{"formula": "RhSeF", "sg": "C2/m", "xc": "r²SCAN+rVV10", "energy above hull [meV/atom]": 27, "cohesive energy [eV/atom]": 4.25, "density [g/cm³]": 6.66}
{"formula": "RbInPo₂", "sg": "I4/mcm", "xc": "r²SCAN+rVV10", "quadrupole coupling size (In) [MHz]": 31.0, "highest NQR line (In) [MHz]": 5.17, "field gradient Vzz (Po) [×10²¹ V/m²]": -87.9, "field gradient's asymmetry (Po)": 0.27}